According to PBEsol+SOC, ordered CdS<sub>0.75</sub>Se<sub>0.25</sub> (No. 156) has a calculated lowest direct band-gap energy E<sub>dir</sub> of 0.562 eV.
According to revPBE, hafnium silicate (HfSiO<sub>4</sub>) (No. 115) has a calculated lowest direct band-gap energy E<sub>dir</sub> of 2.467 eV.
According to HSE06+D3(BJ)-ATM, ordered In0.5Al0.25Ga0.25Sb0.75As0.25 (Cm) has a calculated lowest direct band-gap energy E<sub>dir</sub> of 0.673 eV.
According to PBEsol, ZnCdMgO<sub>3</sub> (No. 156) (+2% biaxial strain parallel to (11-20)) has a calculated lowest direct band-gap energy E<sub>dir</sub> of 0.839 eV.
At the PBEsol level, GaB5P6 (Cm) (remark: doubtful: the gap is so narrow that the bands may be crossed or inverted) shows a calculated lowest direct band-gap energy E<sub>dir</sub> of 0.353 eV.
According to GW (G₀W₀@PBE), ordered Mg<sub>0.75</sub>Cd<sub>0.25</sub>O (No. 221) has a calculated lowest direct band-gap energy E<sub>dir</sub> of 4.616 eV.
At the HSE06 level, ordered InP<sub>0.375</sub>As<sub>0.625</sub> (No. 6) ((001) biaxial strain, ε<sub>∥</sub> = +2%, ε<sub>⊥</sub> = 0) shows a calculated lowest direct band-gap energy E<sub>dir</sub> of 0.460 eV.
According to PBEsol, B2AlP2As (P3m1) has a calculated lowest direct band-gap energy E<sub>dir</sub> of 1.471 eV.
According to LDA, SnHfO<sub>4</sub> (No. 65) (-1.5% axial strain along [010] at fixed cross-section) has a calculated lowest direct band-gap energy E<sub>dir</sub> of 2.067 eV.
According to HSE06@PBE, CdI2-type tin diselenide (under uniaxial strain of +1% in the [1-100] direction) has a calculated lowest direct band-gap energy E<sub>dir</sub> of 1.351 eV. Measurements on unstrained SnSe2 (CdI2 type, P-3m1) find a smallest direct gap of 1.97 eV (single crystal, 77 K, allowed direct transitions, optical absorption edge).
At the PBEsol level, CuRb<sub>3</sub>O<sub>2</sub> (No. 14) ([100]–[010] shear strain: +2.25%) shows a calculated lowest direct band-gap energy E<sub>dir</sub> of 1.510 eV.
At the HSE06@PBE level, a 2D sheet of Bi<sub>4</sub>PbSnTe<sub>8</sub> (remark: doubtful) shows a calculated lowest direct band-gap energy E<sub>dir</sub> of 0.460 eV.
According to PBEsol, Hf<sub>2</sub>SrBaO<sub>6</sub> (No. 121) has a calculated lowest direct band-gap energy E<sub>dir</sub> of 3.872 eV.
At the HSE06 level, InScCs<sub>2</sub>I<sub>6</sub> (No. 225) shows a calculated lowest direct band-gap energy E<sub>dir</sub> of 2.878 eV.
At the AM05 level, silicon carbide (SiC) (No. 156) shows a calculated lowest direct band-gap energy E<sub>dir</sub> of 2.760 eV. When SiC (3C, F-43m) is measured, the smallest direct gap is 6.0 eV (298 K).
At the PBE level, BiNaGe<sub>2</sub>P<sub>4</sub> (No. 82) shows a calculated lowest direct band-gap energy E<sub>dir</sub> of 0.548 eV.